Computed values

PBEsol+U, on the structure from r²SCAN, of the electrons alone, at long wavelengths predicts that BaCa2RhO5 in Immm has a birefringence of 3.253 and a refractive index of 3.915.